DFT-PBEsol run on Ti₂CN in #123, 1 + 1 superlattice finished: DOS near EF (about ±0.4 eV) = 0.304 states/eV per atom, direction-averaged Drude plasma frequency = 5.884 eV, free-carrier plasma energy in the ab plane = 5.758 eV, Drude plasma frequency for light polarized along c = 6.130 eV, ρ0λ averaged over transport directions = 9.307 10⁻¹⁶ Ω m², bulk resistivity × MFP, basal plane = 9.471 10⁻¹⁶ Ω m²
rev-vdW-DF2 run on rock-salt HfC finished: DOS near EF (about ±0.4 eV) = 0.140 states/eV per atom